According to r2SCAN, a (10-10) slab of TiS (titanium(II) sulfide) (P-6m2) has a specific surface energy of 1.8 J m-2.

At the r2SCAN level, a (311) slab of BeAl2O4 (beryllium aluminum oxide) (Fd-3m) (remark: may be polar) shows a specific surface energy of 2.0 J m-2.

According to r2SCAN, the (10-10) surface of TiTc4OsN2 (P-6m2) has a specific surface energy of 2.9 J m-2.

At the r2SCAN level, the N2PdTh2 (103) surface (I4/mmm) shows a specific surface energy of 0.8 J m-2.

According to PBE, the AsCsIr2P (001) surface (I4mm) has a specific surface energy of 0.2 J m-2.

According to r2SCAN, the ordered Nd2Hf0.5Ti1.5O7 (10-17) surface (R-3m) has a specific surface energy of 1.1 J m-2.